DFT results

formula  symmetry  case  functional  remark  substitution energy [eV]
A15 SbTi3  -  indium substituting for antimony, 1 of 8 replaced  GGA-PBEsol  -  1.08
Al2AsIn2P3  Pm  silicon substituting for arsenic, 1 of 4 replaced  GGA-PBE  doubtful: it includes the strain energy of another functional's geometry  1.66
AlO3Sc  R32  nitrogen substituting for oxygen (next to 2 Al and 2 Sc), 1 of 24 replaced  SevenNet-l3i5 (machine-learned potential)  -  4.93
orthorhombic Al6Mn  -  titanium substituting for manganese, 1 of 4 replaced  GGA-PBEsol  -  1.28
2H-Se2W  -  arsenic substituting for selenium, 1 of 16 replaced  MACE-MPA-0+D3(BJ) (machine-learned potential)  -  1.07
D03 Fe3Ni  -  silver substituting for nickel, 1 of 8 replaced  MACE-MPA-0 (machine-learned potential)  -  1.62
InGa2Al3N6  P3m1  Ge substituting for Ga (site 1 of 2), 1 in 6  AM05  doubtful: it includes the strain energy of another functional's geometry  1.92
rock-salt NTi  Fm-3m  tin substituting for titanium, 1 of 16 replaced  LDA  doubtful: it includes the strain energy of another functional's geometry  7.21
CN5Zr6  P2/m  phosphorus substituting for nitrogen (site 3 of 3), 1 of 10 replaced  LDA  doubtful: it includes the strain energy of another functional's geometry  3.63
Mg3O5Zn2  Immm  indium substituting for zinc, 1 of 10 replaced  GGA-PBE  -  1.78
HfTi3Si8  C222  Ga substituting for Si (site 1 of 3), 1 in 16  GGA-PBEsol  -  0.63
Ta3Al5  P4/mmm  In substituting for Al (next to 8 Al and 4 Ta), 1 in 20  PET-OMAD-S (machine-learned potential)  -  0.87
NaO2Tl  R-3m  chlorine substituting for oxygen, 1 of 14 replaced  WC  doubtful: it includes the strain energy of another functional's geometry  0.88
AlSc  R-3m  iron substituting for aluminum, +4.5% biaxial strain in the (111) plane, 1/16 doping  r²SCAN  -  0.70
AgCuNiSn  F-43m  aluminum substituting for tin, 1 of 8 replaced  GGA-PBEsol  -  -0.43
rutile HfO2  P42/mnm  carbon substituting for oxygen, 1 of 16 replaced  r²SCAN  doubtful: it includes the strain energy of another functional's geometry  9.49